Calculated properties

## interface of CaSnO3 with AgNbO3 on a (001) KTaO3 substrate
a dielectric-dependent hybrid with spin–orbit coupling results
remark: this method failed a lab check: barrier for electrons
conduction-band offset (second layer minus the first layer): -1.08 eV

## GaAs0.25Sb0.75/In0.0625Al0.9375As on In0.3Ga0.7As(110)
HSE06 with spin–orbit coupling results
conduction-band offset (second layer minus the first layer): 0.124 eV
valence-band offset (first layer minus the second layer): 1.33 eV
theoretical energy gap of the first layer: 0.469 eV
theoretical energy gap of the second layer: 1.92 eV

## interface of Zn0.4375Cd0.5625Se with CdS0.875Te0.125 on a (001) Zn0.4375Cd0.5625Se substrate
HSE06 with spin–orbit coupling results
conduction-band offset (second layer minus the first layer): -0.147 eV
valence-band offset (first layer minus the second layer): 0.0938 eV
theoretical energy gap of the first layer: 1.69 eV
theoretical energy gap of the second layer: 1.64 eV

## interface of In0.75Ga0.25As0.8125Sb0.1875 with In0.1875Al0.8125As0.25Sb0.75 on a (001) InAs substrate
HSE06 with spin–orbit coupling results
conduction-band offset (second layer minus the first layer): 1.26 eV
valence-band offset (first layer minus the second layer): 0.0412 eV
theoretical energy gap of the first layer: 0.164 eV
theoretical energy gap of the second layer: 1.46 eV

## In0.625Ga0.375As0.6875P0.3125/In0.3125Al0.6875As on InP(001)
HSE06 with spin–orbit coupling results
conduction-band offset (second layer minus the first layer): 0.702 eV
valence-band offset (first layer minus the second layer): 0.197 eV
theoretical energy gap of the first layer: 0.810 eV
theoretical energy gap of the second layer: 1.71 eV

## interface of Zn0.3125Cd0.6875Se with Zn0.1875Cd0.3125Mg0.5Se on a (001) Zn0.375Cd0.625Se substrate
HSE06 with spin–orbit coupling results
conduction-band offset (second layer minus the first layer): 0.529 eV
valence-band offset (first layer minus the second layer): 0.411 eV
theoretical energy gap of the first layer: 1.57 eV
theoretical energy gap of the second layer: 2.51 eV

## interface of InAs with AlAs0.25Sb0.75 on a (001) InAs substrate
HSE06 with spin–orbit coupling results
conduction-band offset (second layer minus the first layer): 1.22 eV
valence-band offset (first layer minus the second layer): -0.107 eV
theoretical energy gap of the first layer: 0.300 eV
theoretical energy gap of the second layer: 1.41 eV

## interface of AlSb with AlAs0.25Sb0.75 on a (001) GaSb substrate
HSE06 with spin–orbit coupling results
conduction-band offset (second layer minus the first layer): -0.183 eV
valence-band offset (first layer minus the second layer): 0.107 eV
theoretical energy gap of the first layer: 1.46 eV
theoretical energy gap of the second layer: 1.38 eV

## interface of Zn0.5625Cd0.4375Se with Zn0.625Mg0.375Se0.75Te0.25 on a (001) InP substrate
HSE06 with spin–orbit coupling results
conduction-band offset (second layer minus the first layer): 0.504 eV
valence-band offset (first layer minus the second layer): -0.0777 eV
theoretical energy gap of the first layer: 1.78 eV
theoretical energy gap of the second layer: 2.20 eV

## interface of In0.25Ga0.75As with AlP on a (110) GaAs0.5625P0.4375 substrate
HSE06 with spin–orbit coupling results
conduction-band offset (second layer minus the first layer): -0.135 eV
valence-band offset (first layer minus the second layer): 1.28 eV
theoretical energy gap of the first layer: 1.00 eV
theoretical energy gap of the second layer: 2.15 eV

## interface of β-Al0.5Ga1.5O3 with β-Al1.5In0.25Ga0.25O3 on a (001) β-AlGaO3 substrate
a dielectric-dependent hybrid with spin–orbit coupling results
conduction-band offset (second layer minus the first layer): 0.461 eV
theoretical energy gap of the first layer: 5.66 eV
theoretical energy gap of the second layer: 6.37 eV

## interface of PbTiO3 with NaTa0.5Sb0.5O3 on a (001) NaSbO3 substrate
a dielectric-dependent hybrid with spin–orbit coupling results
remark: this method failed a lab check: barrier for electrons
conduction-band offset (second layer minus the first layer): 1.23 eV

## GaAs0.25Sb0.75/AlAs0.8125Sb0.1875 on InP(001)
HSE06 with spin–orbit coupling results
conduction-band offset (second layer minus the first layer): -0.0355 eV
valence-band offset (first layer minus the second layer): 0.893 eV
theoretical energy gap of the first layer: 0.634 eV
theoretical energy gap of the second layer: 1.49 eV

## Zn0.5625Cd0.4375Te/MgTe on Zn0.1875Cd0.8125Te(110)
HSE06 with spin–orbit coupling results
conduction-band offset (second layer minus the first layer): 0.886 eV
valence-band offset (first layer minus the second layer): 0.808 eV
theoretical energy gap of the first layer: 1.32 eV
theoretical energy gap of the second layer: 3.01 eV

## Zn0.625Cd0.375Se/Cd0.125Mg0.875S0.875Se0.125 on Zn0.75Cd0.25Se(001)
HSE06 with spin–orbit coupling results
conduction-band offset (second layer minus the first layer): 0.717 eV
valence-band offset (first layer minus the second layer): 1.24 eV
theoretical energy gap of the first layer: 1.84 eV
theoretical energy gap of the second layer: 3.80 eV

## interface of β-Al0.5In0.25Ga1.25O3 with β-Al0.75Ga1.25O3 on a (010) β-Ga2O3 substrate
a dielectric-dependent hybrid with spin–orbit coupling results
conduction-band offset (second layer minus the first layer): 0.542 eV
theoretical energy gap of the first layer: 5.17 eV
theoretical energy gap of the second layer: 5.78 eV

## In0.125Ga0.875As0.125Sb0.875/In0.5625Al0.4375As on In0.55Ga0.45As(001)
HSE06 with spin–orbit coupling results
conduction-band offset (second layer minus the first layer): -0.283 eV
valence-band offset (first layer minus the second layer): 1.06 eV
theoretical energy gap of the first layer: 0.518 eV
theoretical energy gap of the second layer: 1.29 eV

## interface of Zn0.1875Cd0.8125Se with Cd0.1875Mg0.8125Se0.8125Te0.1875 on a (001) Zn0.125Cd0.875Se substrate
HSE06 with spin–orbit coupling results
conduction-band offset (second layer minus the first layer): 0.912 eV
valence-band offset (first layer minus the second layer): 0.286 eV
theoretical energy gap of the first layer: 1.48 eV
theoretical energy gap of the second layer: 2.68 eV

## interface of InAs with Al0.875Ga0.125As0.9375Sb0.0625 on a (001) InP substrate
HSE06 with spin–orbit coupling results
conduction-band offset (second layer minus the first layer): 0.853 eV
valence-band offset (first layer minus the second layer): 0.376 eV
theoretical energy gap of the first layer: 0.319 eV
theoretical energy gap of the second layer: 1.55 eV

## interface of In0.625Ga0.375As with In0.0625Al0.9375As on a (001) In0.125Al0.875As substrate
HSE06 with spin–orbit coupling results
conduction-band offset (second layer minus the first layer): 0.696 eV
valence-band offset (first layer minus the second layer): 0.656 eV
theoretical energy gap of the first layer: 0.583 eV
theoretical energy gap of the second layer: 1.93 eV

## interface of In0.9375Ga0.0625As with AlAs0.375Sb0.625 on a (001) AlAs0.375Sb0.625 substrate
HSE06 with spin–orbit coupling results
conduction-band offset (second layer minus the first layer): 1.14 eV
valence-band offset (first layer minus the second layer): 0.0136 eV
theoretical energy gap of the first layer: 0.334 eV
theoretical energy gap of the second layer: 1.49 eV

## interface of In0.5625Ga0.4375As with InP on a (001) InP substrate
HSE06 with spin–orbit coupling results
conduction-band offset (second layer minus the first layer): 0.330 eV
valence-band offset (first layer minus the second layer): 0.453 eV
theoretical energy gap of the first layer: 0.601 eV
theoretical energy gap of the second layer: 1.38 eV

## In0.375Ga0.625As/In0.3125Al0.6875P on In0.25Ga0.75As(001)
HSE06 with spin–orbit coupling results
conduction-band offset (second layer minus the first layer): 0.400 eV
valence-band offset (first layer minus the second layer): 0.708 eV
theoretical energy gap of the first layer: 0.770 eV
theoretical energy gap of the second layer: 1.88 eV

## interface of MgSe with InP on a (110) InP substrate
HSE06 with spin–orbit coupling results
remark: this method failed a lab check: barrier for electrons
conduction-band offset (second layer minus the first layer): -0.768 eV